Simulation summary

compound; symmetry; theory; extinction coefficient k of the film at 365 nm; film n at 365 nm
Ba2 O18 Ru7; P1̄, #2; r2SCAN with the gap of HSE06, with independent particles; 1.32; 1.93
Ni5 O6; C2/m, #12; r2SCAN+U with the gap of HSE06, with independent particles; 1.35; 2.37
NiNb3Se6; P6322; r2SCAN, with independent particles; 1.54; 2.98
Al1 Cu1 S4 Zn2; I4̄2m, #121; r2SCAN+rVV10 with the gap of HSE06, with independent particles; 0.06; 2.66
α-SnO; P4/nmm; r2SCAN+rVV10, with independent particles; 1.61; 3.17
Ir2 La3 Zn3; Cmcm, #63; r2SCAN, with independent particles; 2.80; 2.20
Co6 Fe1 Ga5; Cmmm, #65; r2SCAN, with independent particles; 1.90; 2.18
Al2 Ga1 Mn1; P4₂/mnm, #136; r2SCAN, with independent particles; 2.77; 3.80
Mn2Co3Si; P-3m1; r2SCAN, with independent particles; 3.54; 3.02
Zr4ON; I41md; r2SCAN, with independent particles; 2.39; 2.28
O6 Ru1 Y3; R3̄, #148; r2SCAN with the gap of HSE06, with independent particles; 0.02; 2.22
RhCu7; Fm-3m; r2SCAN, with independent particles; 2.55; 1.53
gadolinium orthovanadate (GdVO₄); I4₁/amd, #141; r2SCAN+U with the gap of HSE06, with independent particles; 0.00; 2.21
Ag1 Np1 Pt4; F4̄3m, #216; r2SCAN+rVV10, with independent particles; 2.95; 2.14
Pt2Cu; P-3m1; r2SCAN, with independent particles; 2.82; 1.54
ferroelectric lithium metatantalate; -; r2SCAN with the gap of HSE06, with independent particles; 0.00; 2.22
Cd1 Hg3 Te4; P4̄3m, #215; r2SCAN+rVV10, with independent particles; 1.26; 2.67
hafnium vanadate (HfV₂O₇); Pa3̄, #205; r2SCAN+U with the gap of HSE06, with independent particles; 0.00; 2.18
La1 O6 Ru1 Sr1 Zn1; P2₁, #4; r2SCAN with the gap of HSE06, with independent particles; 0.39; 2.69
Ni3 Sb4 Y3; I4̄3d, #220; r2SCAN+rVV10, with independent particles; 2.58; 3.12
Ba2 Cu1 O6 Os1; I4/mmm, #139; r2SCAN, with independent particles; 1.33; 2.27
HfTaPd6; P4/mmm; r2SCAN, with independent particles; 3.53; 3.76
CsAu3Pb4; P4/mmm; r2SCAN, with independent particles; 2.68; 2.03
potassium hexaboride (KB₆); Pm3̄m, #221; r2SCAN, with independent particles; 0.72; 2.41
Sb1 Sc5 Se4; Immm, #71; r2SCAN, with independent particles; 1.24; 2.33
Ruddlesden-Popper Sr3Cr2O7; I4/mmm; r2SCAN+U with the gap of HSE06, with independent particles; 0.47; 2.58
B1 Mn1 O3; C2/c, #15; r2SCAN+U with the gap of HSE06, with independent particles; 0.75; 2.44
MgTa2S4; P-3m1; r2SCAN+rVV10 with the gap of HSE06, with independent particles; 1.28; 3.40
LaYCr2O8; I-4m2; r2SCAN+U with the gap of HSE06, with independent particles; 0.06; 2.11
K1 Pr3 Te4; P6₃/mmc, #194; r2SCAN, with independent particles; 0.96; 2.69
Ba2CuSi2O7; P-421m; r2SCAN+U with the gap of HSE06, with independent particles; 0.00; 1.79
N2 Ti3; R3̄c, #167; r2SCAN, with independent particles; 2.32; 2.25